First-principles data

formula	space group	system	functional	remark	result
Ca3SeC3	P-6m2	-	GGA-PBEsol	-	V/N 19 Å3/atom
IrSbP	P2_1/c	-	GGA-PBEsol	doubtful	static εr 27
Mn6Co5Ge(0 1 0) surface	Cmmm	12.1 Å thin film	GGA-PBEsol	-	magnetic moment 2.0 μB per atom
Lu2Ir2O7	Fd-3m	S_O (next to 4 Lu), 1/28 substitution	GGA-PBEsol	-	substitution energy 5.4 eV